Within r²SCAN, Sr3MoO6 [C2/m, No. 12] is found to have a photon energy at which the absorption coefficient reaches 10 μm⁻¹ of 3.201 eV, a R at 589 nm of 16.20 %, a refractive index at 589 nm of 2.347, an extinction coefficient at 589 nm of 0.000, a refractive index at 193 nm of 2.043 and an extinction coefficient at 193 nm of 0.106.

Fe3Pd5 [Cmmm, No. 65] (NM calculation) was studied in LAK, where its density of states within about 0.4 eV of the Fermi energy equals 1.792 states/eV per atom.

C12H10Cl2ZnN2O4 [P-1] was studied in rVV10, where its Voigt–Reuss–Hill shear modulus equals 8.15 GPa, its modulus of elasticity (Hill average) equals 21.75 GPa and its Poisson's ratio (Voigt–Reuss–Hill average) equals 0.334.

Within r²SCAN, PbTa2O6 [P-31m, No. 162] is found to have a calculated minimum direct energy gap of 3.537 eV.

SnGeAs4Te8 [C2/m] was studied in HSE06, where its calculated energy gap equals 0.40 eV.

CdHgO2 [I-42d, No. 122] was studied in MACE-MPA-0 (machine-learned potential), where its E_form equals -0.72 eV/atom.

P2-NaCoO2 [P63/mmc, No. 194] was studied in AM05, where its Voigt–Reuss–Hill shear modulus equals 87.70 GPa, its modulus of elasticity (Hill average) equals 220.5 GPa, its C11 equals 310.7 GPa, its C12 equals 95.54 GPa and its C13 equals 76.59 GPa.

SrLiBi [P-6m2, No. 187] was studied in r²SCAN, where its cell volume per atom equals 30.4 Å³ per atom.

Within LDA, Mg4Ta2O9 [P321, No. 150] is found to have a calculated minimum direct energy gap of 1.072 eV.

Within PBEsol, stannite Cu2ZnSiS4 ((110) biaxial strain, ε = -1.6%) is found to have a photon energy at which the absorption coefficient reaches 10 μm⁻¹ of 2.611 eV, a R at 589 nm of 27.84 %, a refractive index at 589 nm of 3.224, an extinction coefficient at 589 nm of 0.174, a refractive index at 193 nm of 2.454 and an extinction coefficient at 193 nm of 1.797.

Within MACE-MPA-0 (machine-learned potential), Y2Ni3SnGe4 [P-4m2, No. 115] is found to have a lowest optical phonon frequency at Γ (imaginary shown as negative) of 26.43 cm^-1.

Within PET-OMat-S (machine-learned potential), LiAg2TaSe4 [P-42m] is found to have a C44 of 11.29 GPa and a Poisson's ratio (Voigt–Reuss–Hill average) of 0.168.